compound, case, method, "As–Ge distance for the bond formed in the reaction, in the product [Å]", "H–Ge distance for the bond formed in the reaction, in the product [Å]"
otherwise Cl-covered Ge(001) with a (2×1) reconstruction, "reaction AsH2C(CH3)3(g) → AsHC(CH3)3* + H* (dissociative adsorption) at the two atoms of one dimer (bare Ge and bare Ge), lateral cell area of 2.56 nm²", r2SCAN+rVV10, 2.45, 1.53